| compound | space group | system | theory | remark | result | experimental value |
|---|---|---|---|---|---|---|
| BaSb2O4 | R-3m, no. 166 | - | SevenNet-0+D3(BJ) (machine-learned potential) | doubtful: the cell is unstable against strain in DFT | C11 78.90 GPa; C12 85.22 GPa; C13 13.91 GPa; C33 60.20 GPa; C44 -7.38 GPa | - |
| PdIn2SnBi | P3m1 | - | DFT (r2SCAN) | - | cell volume per atom 26.1 Å³ per atom | - |
| BaHBrCl | Pm, no. 6 | - | DFT (r2SCAN) | - | wavenumber of the lowest-lying optical phonon at the Brillouin zone centre (negative if imaginary) 46.76 cm⁻¹ | - |
| TiVGe2Si2 | C2 | - | hybrid DFT (HSE06) | - | cell volume per atom 14.0 Å³ per atom | - |
| 1T-zirconium diselenide | P-3m1, no. 164 | - | sX-LDA | - | computed VBM–CBM gap 0.68 eV | band gap = 1.1 eV (1T) |
| ordered In0.5Ga0.5Se | P21/m, no. 11 | - | DFT (r2SCAN) | - | hole effective mass (harmonic mean over directions) 0.634 m0; Γ-point frequency of the computational cell's topmost phonon branch 310.2 cm⁻¹ | - |
| Ti5WZn2 | I4/mmm, no. 139 | - | DFT (r2SCAN) | - | density of states N(E) averaged over approximately E_F ± 0.2 eV 1.275 states/eV per atom | - |
| HfPbSi2CGe3 | Cm, no. 8 | - | DFT-PBEsol | - | wavenumber of the lowest-lying optical phonon at the Brillouin zone centre (negative if imaginary) 40.87 cm⁻¹ | - |
| Cu2MnSnSSe3 | Cm | - | hybrid DFT (HSE06) | - | E_form -0.59 eV atom⁻¹ | - |
| Rh3Zn5 | Cmmm, no. 65 | - | DFT (r2SCAN) | - | density of states N(E) averaged over approximately E_F ± 0.2 eV 0.281 states/eV per atom | - |
| CdZn4S4Te | R3m | - | MACE-MPA-0 (machine-learned potential) | without LO-TO splitting | highest-frequency Γ mode without LO–TO splitting 303 cm⁻¹ | - |
| ordered LaW2Si0.5Ge1.5C | I4mm, no. 107 | ε_[110] = -0.8%, uniaxial | hybrid DFT (HSE06) | - | density of states N(E) averaged over approximately E_F ± 0.4 eV 0.296 states/eV per atom; E(ε) − E(0) 1.318 meV atom⁻¹; uniaxial tensile stress (negative in compression) -3.275 GPa | - |